DFT results

interstitial H in amorphous In-Ga-Zn oxide (In:Ga:Zn = 2:1:1), mean over samples by HSE06 + transition-state theory with r2SCAN prefactors (remark: a learned potential made the glass; the activation energy is too high, to judge by measurements) -> log10 of the defect diffusion coefficient in cm²/s for charge state +1 at 100 °C -18.2
an O vacancy in amorphous In-Ga-Zn oxide (In:Ga:Zn = 1:2:1), 171-atom sample no. 3 by HSE06 (relaxed in HSE06) + transition-state theory with r2SCAN prefactors (remark: a learned potential made the glass; not checked against measurements; corrected for the glass's own relaxation) -> log10 of the defect diffusion coefficient in cm²/s for charge state +2 at 100 °C -22.4
H_i in a-In-Zn-O (In:Zn = 2:1), mean over samples by HSE06 (relaxed in HSE06) + transition-state theory with r2SCAN prefactors (remark: a learned potential made the glass; the activation energy is too high, to judge by measurements) -> log10 of the defect diffusion coefficient in cm²/s for charge state +1 at 100 °C -18.2, log10 of the defect diffusion coefficient in cm²/s for charge state +1 at 200 °C -14.7, log10 of the defect diffusion coefficient in cm²/s for charge state +1 at 300 °C -12.3
interstitial H in amorphous Ga-Zn oxide (Ga:Zn = 2:1), 168-atom sample no. 8 by HSE06 + transition-state theory with r2SCAN prefactors (remark: a learned potential made the glass; the activation energy is too high, to judge by measurements) -> log10 of the defect diffusion coefficient in cm²/s for charge state +1 at 300 °C -12.0
interstitial H in amorphous In-Ga-Zn oxide (In:Ga:Zn = 10:1:1), 177-atom sample no. 2 by HISS + transition-state theory with r2SCAN prefactors (remark: a learned potential made the glass; the activation energy is too high, to judge by measurements) -> log10 of the defect diffusion coefficient in cm²/s for charge state +1 at 100 °C -22.7, log10 of the defect diffusion coefficient in cm²/s for charge state +1 at 200 °C -18.1, log10 of the defect diffusion coefficient in cm²/s for charge state +1 at 300 °C -15.0, log10 of the defect diffusion coefficient in cm²/s for charge state +1 at 400 °C -12.9
hydrogen interstitial (H_i) in low-density amorphous InGaZnO4, density 5.24 g/cc, 168-atom sample no. 5 by r2SCAN + transition-state theory (remark: a learned potential made the glass; the activation energy is too high, to judge by measurements) -> log10 D (cm²/s) at 100 °C, EF at the CBM, with trapping in charge state -1 -14.7, log10 D (cm²/s) at 200 °C, EF at the CBM, with trapping in charge state -1 -11.9, log10 D (cm²/s) at 300 °C, EF at the CBM, with trapping in charge state -1 -10.2, log10 D (cm²/s) at 400 °C, EF at the CBM, with trapping in charge state -1 -9.0